Computed values

BAs (F-43m) with Cd on 1.56% of the B sites (5.7×10²⁰ cm⁻³), periodic array of neutral dopants, at the undoped r2SCAN lattice, no spin-orbit coupling by TASK on r²SCAN geometries (remark: not checked against measurements; its carriers are neither clearly free nor bound) => band velocity relative to the undoped band's (corrected for the array's band folding, valence band, at the level that one hole per dopant would reach) 0.80, spectral weight kept by the unfolded band (valence band, at the level that one hole per dopant would reach) 55 %, share of the band on Cd (valence band, at the level that one hole per dopant would reach) 9.3 %, share of the band on the replaced atom before doping (valence band, at the level that one hole per dopant would reach) 0.7 %
Fd-3m diamond doped to a level of 5.5×10²¹/cm³ by replacing 3.12% of its C with Sn, non-SOC calculation, ordered array of neutral impurities, host at its undoped r2SCAN lattice constants by r²SCAN (remark: not checked against measurements) => band velocity relative to the undoped band's (corrected for the array's band folding, conduction band, at the level that one electron per dopant would reach) 0.93, spectral weight kept by the unfolded band (conduction band, at the level that one electron per dopant would reach) 78 %, share of the band on Sn (conduction band, at the level that one electron per dopant would reach) 7.8 %, share of the band on the replaced atom before doping (conduction band, at the level that one electron per dopant would reach) 3.1 %
Si-doped InGaZnO4 (R3m, 4% of Ga sites, 4.9×10²⁰ cm⁻³), gallium and zinc occupying different crystal layers, neutral dopant superlattice, r2SCAN cell parameters of the undoped host, SOC excluded by TASK on r²SCAN geometries (remark: not checked against measurements) => band velocity relative to the undoped band's (corrected for the array's band folding, at the Fermi surface) 1, spectral weight kept by the unfolded band (at the Fermi surface) 99 %, share of the band on Si (at the Fermi surface) 0.4 %, share of the band on the replaced atom before doping (at the Fermi surface) 0.8 %
ZnO (P63mc) with Pb on 1.39% of the Zn sites (5.9×10²⁰ cm⁻³), periodic array of neutral dopants, at the undoped r2SCAN lattice, no spin-orbit coupling by LAK on r²SCAN geometries (remark: not checked against measurements) => band velocity relative to the undoped band's (corrected for the array's band folding, conduction band, at the level that one electron per dopant would reach) 0.95, spectral weight kept by the unfolded band (conduction band, at the level that one electron per dopant would reach) 88 %, share of the band on Pb (conduction band, at the level that one electron per dopant would reach) 2.0 %, share of the band on the replaced atom before doping (conduction band, at the level that one electron per dopant would reach) 0.7 %
O-doped 2H-WSe2 (P63/mmc, 6.25% of Se sites substituted, 2.0×10²¹ cm⁻³), bulk layered material, ordered neutral dopants, lattice constants fixed at pristine r2SCAN+rVV10 values, SOC neglected by HSE06 on r²SCAN+rVV10 geometries (remark: not checked against measurements) => band velocity relative to the undoped band's (corrected for the array's band folding, conduction band, at the level that one electron per dopant would reach) 0.82, spectral weight kept by the unfolded band (conduction band, at the level that one electron per dopant would reach) 71 %, share of the band on O (conduction band, at the level that one electron per dopant would reach) 1.9 %, share of the band on the replaced atom before doping (conduction band, at the level that one electron per dopant would reach) 2.3 %
S-substituted ZnO (P63mc, O-site dopant fraction 1.39%, dopant density 5.9×10²⁰ cm⁻³), non-SOC calculation, ordered array of neutral impurities, host at its undoped r2SCAN lattice constants by TASK on r²SCAN geometries (remark: not checked against measurements) => band velocity relative to the undoped band's (corrected for the array's band folding, conduction band, at the level that one electron per dopant would reach) 1, spectral weight kept by the unfolded band (conduction band, at the level that one electron per dopant would reach) 98 %, share of the band on S (conduction band, at the level that one electron per dopant would reach) 0.8 %, share of the band on the replaced atom before doping (conduction band, at the level that one electron per dopant would reach) 0.7 %
CdTe:Br (F-43m, N_Br = 4.5×10²⁰ cm⁻³, 3.12% of Te sites), neutral dopants in a periodic supercell, lattice constants fixed at the undoped r2SCAN+rVV10 values, without SOC by TASK on r²SCAN geometries (remark: not checked against measurements) => band velocity relative to the undoped band's (corrected for the array's band folding, at the Fermi surface) 0.98, spectral weight kept by the unfolded band (at the Fermi surface) 89 %, share of the band on Br (at the Fermi surface) 2.1 %, share of the band on the replaced atom before doping (at the Fermi surface) 1.5 %
cubic BN (F-43m) with O/(O+N) = 3.12% (2.7×10²¹ cm⁻³), non-SOC calculation, ordered array of neutral impurities, host at its undoped r2SCAN lattice constants by HSE06 on r²SCAN geometries (remark: not checked against measurements; the mass is rough, as the band is strongly mixed) => band velocity relative to the undoped band's (corrected for the array's band folding, at the Fermi surface) 0.99
InP:N (F-43m, N_N = 6.1×10²⁰ cm⁻³, 3.12% of P sites), neutral dopants in a periodic supercell, lattice constants fixed at the undoped r2SCAN+rVV10 values, without SOC by HSE06 on r²SCAN geometries (remark: not checked against measurements) => band velocity relative to the undoped band's (corrected for the array's band folding, conduction band, at the level that one electron per dopant would reach) 0.91, spectral weight kept by the unfolded band (conduction band, at the level that one electron per dopant would reach) 91 %, share of the band on N (conduction band, at the level that one electron per dopant would reach) 1.6 %, share of the band on the replaced atom before doping (conduction band, at the level that one electron per dopant would reach) 1.2 %
bulk AlAs (F-43m) in which Ge substitutes for 6.25% of the As (N_Ge = 1.4×10²¹ cm⁻³), non-SOC calculation, ordered array of neutral impurities, host at its undoped r2SCAN lattice constants by r²SCAN (remark: not checked against measurements; the mass is rough, as the band is strongly mixed) => band velocity relative to the undoped band's (corrected for the array's band folding, at the Fermi surface) 1.04
2H-WSe2 (P63/mmc) with Sb on 2.08% of the Se sites (6.7×10²⁰ cm⁻³), bulk layered crystal, periodic array of neutral dopants, at the undoped r2SCAN+rVV10 lattice, no spin-orbit coupling by r²SCAN on r²SCAN+rVV10 geometries (remark: not checked against measurements) => band velocity relative to the undoped band's (corrected for the array's band folding, at the Fermi surface) 0.90, spectral weight kept by the unfolded band (at the Fermi surface) 75 %, share of the band on Sb (at the Fermi surface) 7.1 %, share of the band on the replaced atom before doping (at the Fermi surface) 0.5 %
P-4m2 phase of Si3Ge with carbon substituted for 1.04% of its silicon atoms (3.8×10²⁰ dopants per cm³), ordered-alloy host, neutral dopant superlattice, 4 Si nearest neighbors, lattice fixed at the undoped r2SCAN value, -42m site, without SOC by r²SCAN (remark: not checked against measurements; another form is close in energy, and other methods may prefer it) => band velocity relative to the undoped band's (corrected for the array's band folding, conduction band, at the level that one electron per dopant would reach) 1.02, spectral weight kept by the unfolded band (conduction band, at the level that one electron per dopant would reach) 96 %, share of the band on C (conduction band, at the level that one electron per dopant would reach) 0.1 %, share of the band on the replaced atom before doping (conduction band, at the level that one electron per dopant would reach) 0.3 %